DFT results

Calculations on BaAl4O7 (space group No. 62) with r2SCAN meta-GGA yield an electron effective mass m_n* (density of states) of 0.42 mₑ, a conduction band effective density of states N_c at room temperature of 6.9e+18 cm⁻³, a spacing of the two lowest CBs of 1.07 eV, a m_h* of 9.1 mₑ, a hole density-of-states effective mass of 12 mₑ and a N_v at room temperature of 1.1e+21 cm⁻³.

With r2SCAN+rVV10, we obtain for Ba2FeSe3 (space group No. 62) an electron effective mass m_n* (density of states) of 14 mₑ, a conduction band effective density of states N_c at room temperature of 1.3e+21 cm⁻³, an energy difference from the first conduction band to the next with the same spin of 0.00 eV, a m_h* of 9.2 mₑ, a hole density-of-states effective mass of 6.8 mₑ and a N_v at room temperature of 4.5e+20 cm⁻³.

Calculations on double perovskite Sm2NiMnO6 with r2SCAN+U yield an electron effective mass m_n* (density of states) of 2.2 mₑ, a conduction band effective density of states N_c at room temperature of 8.2e+19 cm⁻³, an energy difference from the first conduction band to the next with the same spin of 0.00 eV, a ΔE from CBM to opposite-spin CBM of 0.90 eV, a m_h* of 1.5 mₑ and a hole density-of-states effective mass of 1.7 mₑ.

With r2SCAN+rVV10, we obtain for TlAuPuSe3 (space group No. 63) an electron effective mass m_n* (density of states) of 6.3 mₑ, a conduction band effective density of states N_c at room temperature of 3.9e+20 cm⁻³, an energy difference from the first conduction band to the next with the same spin of 0.00 eV, a ΔE from CBM to opposite-spin CBM of 1.32 eV, a m_h* of 1.5 mₑ and a hole density-of-states effective mass of 1.4 mₑ.

Calculations on PbMnInBr5 (space group C2/c) with r2SCAN+U+rVV10 yield an electron effective mass m_n* (density of states) of 1.6 mₑ, a conduction band effective density of states N_c at room temperature of 5.1e+19 cm⁻³, an energy difference from the first conduction band to the next with the same spin of 0.16 eV, a m_h* of 7.3 mₑ, a hole density-of-states effective mass of 8.1 mₑ and a N_v at room temperature of 5.8e+20 cm⁻³.

With r2SCAN+rVV10, we obtain for C17H13AgClN3O4S (space group No. 2) an electron effective mass m_n* (density of states) of 2.3 mₑ, a conduction band effective density of states N_c at room temperature of 8.9e+19 cm⁻³, a spacing of the two lowest CBs of 0.39 eV, a m_h* of 18 mₑ, a hole density-of-states effective mass of 11 mₑ and a N_v at room temperature of 9.3e+20 cm⁻³.

Calculations on FrCaPS4 (space group No. 11) with r2SCAN+rVV10 yield an electron effective mass m_n* (density of states) of 0.71 mₑ, a conduction band effective density of states N_c at room temperature of 1.5e+19 cm⁻³, a spacing of the two lowest CBs of 0.25 eV, a m_h* of 1.7 mₑ, a hole density-of-states effective mass of 4.0 mₑ and a N_v at room temperature of 2e+20 cm⁻³.

Calculations on ordered Cs0.4Rb0.6F (space group No. 12) with r2SCAN meta-GGA yield an electron effective mass m_n* (density of states) of 0.50 mₑ, a conduction band effective density of states N_c at room temperature of 8.9e+18 cm⁻³, a spacing of the two lowest CBs of 1.20 eV, a m_h* of 19 mₑ, a hole density-of-states effective mass of 19 mₑ and a N_v at room temperature of 2.1e+21 cm⁻³.

With r2SCAN+rVV10, we obtain for Sr(NH3)2Br2 (space group No. 12) an electron effective mass m_n* (density of states) of 0.42 mₑ, a conduction band effective density of states N_c at room temperature of 6.7e+18 cm⁻³, a spacing of the two lowest CBs of 1.05 eV, a m_h* of 3.3 mₑ, a hole density-of-states effective mass of 3.8 mₑ and a N_v at room temperature of 1.8e+20 cm⁻³.

Calculations on RbKSb2O4 (space group No. 5) with r2SCAN meta-GGA yield an electron effective mass m_n* (density of states) of 0.84 mₑ, a conduction band effective density of states N_c at room temperature of 1.9e+19 cm⁻³, a spacing of the two lowest CBs of 1.55 eV, a m_h* of 2.6 mₑ, a hole density-of-states effective mass of 5.8 mₑ and a N_v at room temperature of 3.5e+20 cm⁻³.

With r2SCAN meta-GGA, we obtain for BaCu2CdF8 (space group No. 97) an electron effective mass m_n* (density of states) of 32 mₑ, a conduction band effective density of states N_c at room temperature of 4.4e+21 cm⁻³, an energy difference from the first conduction band to the next with the same spin of 0.00 eV, a hole density-of-states effective mass of 37 mₑ, a N_v at room temperature of 5.7e+21 cm⁻³ and a ΔE to next VB (same spin) of 0.00 eV.

With r2SCAN+rVV10, we obtain for Ca6Bi3P (space group No. 14) an electron effective mass m_n* (density of states) of 0.17 mₑ, a conduction band effective density of states N_c at room temperature of 1.8e+18 cm⁻³, a spacing of the two lowest CBs of 0.06 eV, a m_h* of 0.92 mₑ, a hole density-of-states effective mass of 1.0 mₑ and a N_v at room temperature of 2.5e+19 cm⁻³.

With r2SCAN+rVV10, we obtain for FrGeH3 (space group No. 31) an electron effective mass m_n* (density of states) of 1.2 mₑ, a conduction band effective density of states N_c at room temperature of 3.3e+19 cm⁻³, a spacing of the two lowest CBs of 0.01 eV, a m_h* of 0.50 mₑ, a hole density-of-states effective mass of 0.51 mₑ and a N_v at room temperature of 9.1e+18 cm⁻³.

With r2SCAN meta-GGA, we obtain for SrPO3F (space group P21/c) an electron effective mass m_n* (density of states) of 0.49 mₑ, a conduction band effective density of states N_c at room temperature of 8.6e+18 cm⁻³, a spacing of the two lowest CBs of 1.77 eV, a m_h* of 9.2 mₑ, a hole density-of-states effective mass of 11 mₑ and a N_v at room temperature of 9.2e+20 cm⁻³.

Calculations on AgAlCr4Se8 (space group No. 216) with r2SCAN meta-GGA yield an electron effective mass m_n* (density of states) of 0.46 mₑ, a conduction band effective density of states N_c at room temperature of 7.8e+18 cm⁻³, an energy difference from the first conduction band to the next with the same spin of 0.03 eV, a ΔE from CBM to opposite-spin CBM of 0.03 eV, a m_h* of 1.7 mₑ and a hole density-of-states effective mass of 3.1 mₑ.

With r2SCAN meta-GGA, we obtain for Ge2N3H (space group No. 36) an electron effective mass m_n* (density of states) of 0.31 mₑ, a conduction band effective density of states N_c at room temperature of 4.3e+18 cm⁻³, a spacing of the two lowest CBs of 1.81 eV, a m_h* of 1.8 mₑ, a hole density-of-states effective mass of 2.4 mₑ and a N_v at room temperature of 9.4e+19 cm⁻³.